First-principles data

formula	system	theory	remark	result
CO adsorbed on Ni-terminated δ-Ni2Si(100) (axes b < a < c)	in-plane cell area 1.05 nm²	rev-vdW-DF2	at best metastable in rev-vdW-DF2; a forced packing, past saturation	electron work function at a surface coverage of 15.3 nm⁻² 5.90 eV; mean Bader charge per adsorbate at 15.3 per nm² -0.30 e
gaseous BCl2(NH2)	name: aminodichloroborane	ωB97X-D3(BJ)	-	vibrational zero-point energy 0.932 eV; minimum harmonic frequency ω_min 264 cm-1; highest harmonic frequency ω_max 3736 cm-1